{"formula": "MoIn2SbO8", "sg": "Cmmm", "case": "neutral O vacancy (next to 1 In, 1 Mo and 1 Sb), 24-atom cell, from the pure elements", "xc": "r2SCAN+D3(BJ)", "remark": "not the ground state; doubtful: it includes the strain energy of another functional's geometry", "energy of formation [eV]": 4.0}
{"formula": "BeCd4MgS3Te3", "sg": "Cm", "xc": "DFT-PBEsol", "hole effective mass (harmonic mean over directions) [m0]": 0.588, "median energy of optical excitations [eV]": 4.750, "mixing energy relative to Cd5BeS3Te3 and Mg5BeS3Te3 in the Cm structure [meV per atom]": 1.215}
{"formula": "NbSe2Cl2", "sg": "P-1", "case": "2D form, 2-layer slab", "xc": "HSE06+D3", "energy of cleavage [J/m²]": 0.2}
{"formula": "BaSrZn2", "sg": "P4/mmm", "case": "neutral Ba interstitial, 32-atom cell, from the pure elements", "xc": "DFT-PBEsol", "energy of formation [eV]": 1.6}
{"formula": "InSc5Sb2Te4", "sg": "P1", "xc": "DFT-r2SCAN", "E_form [eV atom⁻¹]": -1.1}
{"formula": "Fe7Mn", "sg": "Cmmm", "xc": "SevenNet-l3i5 (machine-learned potential)", "E_form [eV atom⁻¹]": 0.0}
{"formula": "CuCoCaGe2", "sg": "I-4m2", "case": "neutral Ge-on-Cu antisite defect (GeCu), calculated in a cell of 25 atoms", "xc": "BEEF-vdW", "remark": "doubtful", "M_tot per cell [μB]": 2.367}
{"formula": "InPt8 (100) surface", "sg": "I4/mmm", "case": "thickness t = 12.6 Å", "xc": "DFT-r2SCAN", "WF [eV]": 5.2}
{"formula": "Ag6YMg", "sg": "C2/m", "case": "neutral Ag monovacancy (VAg) (next to 8 Ag, 1 Mg and 3 Y), calculated in a cell of 32 atoms", "xc": "r2SCAN+SOC", "density of states within about 0.4 eV of the Fermi energy [states/eV per atom]": 0.386}
{"formula": "K2CsAt3 (10-10) surface", "sg": "P-3m1", "case": "thickness t = 9.0 Å", "xc": "DFT-PBEsol", "electron affinity χ [eV]": 2.2}
{"formula": "Hf2MgO5 (001) surface", "sg": "Cmcm", "case": "thickness t = 5.2 Å", "xc": "MACE-MPA-0 (machine-learned potential)", "specific surface energy [J/m²]": 1.7}
{"formula": "AgCrY2C", "sg": "P4/mmm", "case": "Lu incorporated on the Y sublattice (LuY), substitution level 1/12", "xc": "DFT-PBEsol", "energy of substitution [eV]": 0.0}
{"formula": "RuTi3 (110) surface", "sg": "Fm-3m", "case": "thickness t = 4.4 Å", "xc": "BEEF-vdW", "remark": "doubtful", "specific surface energy [J/m²]": 1.9}
{"formula": "InPdBa (110) surface", "sg": "P213", "case": "thickness t = 10.1 Å", "xc": "DFT-r2SCAN", "calculated bandgap energy [eV]": 0.0}
{"formula": "MoWAs2Br2", "sg": "P3m1", "case": "neutral As monovacancy (VAs) (next to 3 Mo), calculated in a cell of 24 atoms", "xc": "DSH", "remark": "doubtful: the moment doesn't fit the electron count, so bands are partly filled on this k-mesh", "calculated energy of the lowest unoccupied state relative to the highest occupied state [eV]": 0.000, "M_tot per cell [μB]": 1.5, "maximum spin magnetic moment on a single atom [μB]": 0.663}
{"formula": "tellurium dioxide (010) surface", "sg": "Fdd2", "case": "thickness t = 10.6 Å", "xc": "DFT-r2SCAN", "electron affinity χ [eV]": 2.6}
{"formula": "Ga4As3N", "sg": "Pm-3m", "xc": "SCAN+rVV10", "calculated bandgap energy [eV]": 0.0}
{"formula": "HoCsSe2", "sg": "R-3m", "xc": "DFT-r2SCAN", "maximum spin magnetic moment on a single atom [μB]": 3.848}
{"formula": "AlFe2Mn", "sg": "Fm-3m", "case": "Au incorporated on the Al sublattice (AuAl), substitution level 1/8", "xc": "DFT-PBEsol", "remark": "not the ground state", "density of states within about 0.4 eV of the Fermi energy [states/eV per atom]": 1.118, "spin polarisation near the Fermi level [%]": 59.77, "M_tot per cell [μB]": 15.35, "maximum spin magnetic moment on a single atom [μB]": 2.236}
{"formula": "TiHf3O8", "sg": "Pm", "case": "La incorporated on the Hf sublattice (LaHf) (site 3 of 3), substitution level 1/12", "xc": "SevenNet-l3i5 (machine-learned potential)", "energy of substitution [eV]": 1.3}
{"formula": "Zr2WMo3", "sg": "R-3m", "xc": "DFT-r2SCAN", "volume per atom [Å³/atom]": 18}
{"formula": "Al5Ga2InAs8", "sg": "Cm", "case": "Zn incorporated on the Al sublattice (ZnAl) (site 1 of 5), substitution level 1/10", "xc": "r2SCAN+D3(BJ)-ATM", "energy of substitution [eV]": 1.3}
{"formula": "cubic perovskite MoBaO3", "sg": "Pm-3m", "xc": "r2SCAN+D3(BJ)-ATM", "density of states within about 0.4 eV of the Fermi energy [states/eV per atom]": 0.381}
{"formula": "CoIr2Mo", "sg": "I4/mmm", "case": "neutral H interstitial defect (H_i), 32-atom supercell, referenced to the pure elements", "xc": "DFT (LDA)", "remark": "doubtful: it includes the strain energy of another functional's geometry", "energy of formation [eV]": -0.3}
{"formula": "Sn5GeSe12", "sg": "C2", "xc": "DFT-PBEsol", "conduction-band effective mass [m0]": 0.21}
{"formula": "NiTaO4", "sg": "I41md", "case": "(110) surface, 7.0 Å film", "xc": "SOGGA", "electron affinity χ [eV]": 7.0}
{"formula": "In2CdCu2Se5", "sg": "Cm", "xc": "DFT-PBEsol", "remark": "without LO-TO splitting", "top zone-centre optical mode [cm-1]": 222}
{"formula": "CoRhW2", "sg": "I4/mmm", "case": "Al incorporated on the Co sublattice (AlCo), substitution level 1/8", "xc": "HSEsol", "density of states within about 0.4 eV of the Fermi energy [states/eV per atom]": 0.395}
{"formula": "SnPbSe2", "sg": "R3m", "case": "2D form, 1-layer-thick film", "xc": "DFT-HSE06", "calculated minimum vertical band gap [eV]": 1.497}
{"formula": "BiYO4 (010) surface", "sg": "C2/c", "case": "thickness t = 16.6 Å", "xc": "DFT-r2SCAN", "electron affinity χ [eV]": 6.1}
{"formula": "Pb7S5SeTe", "sg": "Cm", "case": "neutral Cu interstitial defect (Cu_i), calculated in a cell of 42 atoms", "xc": "DFT-r2SCAN", "displacement d_max of the most displaced host atom [Å]": 0.248}
{"formula": "L12-ordered Pt3Co", "case": "Mn incorporated on the Co sublattice (MnCo), substitution level 1/8", "xc": "PBEsol+DMFT", "maximum long-time d-shell magnetic moment in the paramagnetic phase [μB]": 3.973, "largest instantaneous d-shell moment m_inst [μB]": 4.076}